Calculated properties

compound  symmetry  system  theory  average distance from Cs to its 9 nearest neighbors [Å]  average distance from K to its 9 nearest neighbors [Å]
CsKPtC2  P2/c, monoclinic  (2+2) SL  r2SCAN  3.518  3.303